## Cl adsorbed on clean Mo(110), coverage 4.8 nm⁻², 0.84 nm^2 surface supercell
RPBE//r2SCAN+rVV10 results
remark: r2SCAN+rVV10 missed its lab check on level shifts
electronic work function: 4.33 eV
ΔWF vs. unmodified surface: -0.05 eV

## one W atom on free-standing graphene with a trivacancy, where it lands, in a periodic sheet of 69 atoms
r2SCAN+rVV10 results
electron work function at the surface on the atom's side: 4.82 eV